Simulation summary

Task: estimate the r2SCAN result for Ir<sub>8</sub>SiAs<sub>23</sub> (Pm).
Answer: mass density 8.89 g/cc, ΔE vs. competing phases 18 meV per atom, cohesion energy 4.47 eV/atom and electronic density of states at the Fermi level N(E<sub>F</sub>) 0.16 per eV per atom

Q: What does r²SCAN+rVV10 give for CsAlTe<sub>3</sub> (P2<sub>1</sub>/c)?
A: The mass density is 4.59 g/cc, the ΔE vs. competing phases is 8 meV per atom and the cohesion energy is 3.20 eV/atom.

Q: What does r²SCAN+rVV10 give for Cu2ZnGeTeS3 (P1)?
A: The mass density is 5.02 g/cc, the ΔE vs. competing phases is 48 meV per atom and the cohesion energy is 3.66 eV/atom.

Q: What does r²SCAN+rVV10 give for cubic double perovskite barium magnesium tungstate?
A: The mass density is 7.28 g/cc, the ΔE vs. competing phases is -63 meV per atom and the cohesion energy is 6.26 eV/atom.

Q: What does r2SCAN give for Tl2HfTe3 (P21/m)?
A: The mass density is 7.85 g/cc, the ΔE vs. competing phases is -5 meV per atom and the cohesion energy is 3.58 eV/atom.

Q: What does r2SCAN give for Rh<sub>2</sub>CdSi (P4/mmm)?
A: The mass density is 9.98 g/cc, the ΔE vs. competing phases is -31 meV per atom, the cohesion energy is 4.80 eV/atom and the electronic density of states at the Fermi level N(E<sub>F</sub>) is 0.31 per eV per atom.

Task: estimate the r²SCAN+rVV10 result for tetragonal indium monotelluride (I4/mcm).
Answer: mass density 6.28 g/cc, ΔE vs. competing phases 67 meV per atom and cohesion energy 2.95 eV/atom
When InTe (I4/mcm) is measured, the density is 6.29 g/cm³ (298 K).

Q: What does r²SCAN+U give for HgNi8Co3(PO4)8 (P1)?
A: The mass density is 4.60 g/cc and the ΔE vs. competing phases is 14 meV per atom.

Q: What does PBEsol give for Fe<sub>2</sub>Si<sub>3</sub> (P-3m1)?
A: The mass density is 5.59 g/cc, the ΔE vs. competing phases is 77 meV per atom and the electronic density of states at the Fermi level N(E<sub>F</sub>) is 0.65 per eV per atom.

Task: estimate the r²SCAN+rVV10 result for NaTlBi<sub>4</sub> (Cmcm).
Answer: mass density 9.49 g/cc, ΔE vs. competing phases 49 meV per atom, cohesion energy 2.37 eV/atom and electronic density of states at the Fermi level N(E<sub>F</sub>) 0.47 per eV per atom

Q: What does r2SCAN give for antiperovskite Mn<sub>3</sub>ZnN?
A: The mass density is 6.59 g/cc, the ΔE vs. competing phases is -19 meV per atom and the electronic density of states at the Fermi level N(E<sub>F</sub>) is 0.54 per eV per atom.

Task: estimate the r²SCAN+U result for Mg2Ru3O8 (C2/m).
Answer: mass density 5.34 g/cc and ΔE vs. competing phases 98 meV per atom

Q: What does r²SCAN+rVV10 give for Sb<sub>4</sub>SiSe<sub>4</sub> (P-3m1)?
A: The mass density is 5.73 g/cc, the ΔE vs. competing phases is 169 meV per atom, the cohesion energy is 3.08 eV/atom and the electronic density of states at the Fermi level N(E<sub>F</sub>) is 0.01 per eV per atom.

Q: What does r2SCAN give for DySnSbO6 (P312)?
A: The mass density is 7.04 g/cc and the ΔE vs. competing phases is 26 meV per atom.

Q: What does r2SCAN give for Cu<sub>8</sub>Ti<sub>15</sub>SbO<sub>40</sub> (P1)?
A: The mass density is 4.84 g/cc, the ΔE vs. competing phases is 67 meV per atom, the cohesion energy is 5.94 eV/atom and the electronic density of states at the Fermi level N(E<sub>F</sub>) is 0.16 per eV per atom.

Task: estimate the r2SCAN result for Ca<sub>3</sub>Pd<sub>4</sub>As<sub>4</sub> (Immm).
Answer: mass density 6.34 g/cc, ΔE vs. competing phases 20 meV per atom, cohesion energy 4.05 eV/atom and electronic density of states at the Fermi level N(E<sub>F</sub>) 0.44 per eV per atom